{"compound": "the second intermediate in the aqueous cleavage of the Si-F bond of Si(OH)3-F by water", "system": "4 further explicit waters, in pure water, associative path; at this point: adduct", "method": "ωB97M-V/SMD//B3LYP-D4", "Si(central)–F(leaving) Wiberg index": 0.48, "IAO net charge q(Si) of the central atom [e]": 1.92, "IAO-derived partial atomic charge on the F being displaced [e]": -0.66}